[PBEsol, with HSE06's band energies] Mg3HgS4 (P-43m): momentum relaxation time τm for holes = 9 fs, mobility of holes along the most favourable axis, computed using full matrix elements = 10 cm² V⁻¹ s⁻¹, absolute value of the Seebeck coefficient S at p = 10¹⁸ cm⁻³ (p-type, same model) = 610 μV K⁻¹, hole DOS effective mass from the HSE06 band structure = 3.05 mₑ, electron mobility weighted by the density-of-states effective mass to the power 3/2 = 23 cm² V⁻¹ s⁻¹, p-type weighted mobility μp(md*/m0)^(3/2) = 51 cm² V⁻¹ s⁻¹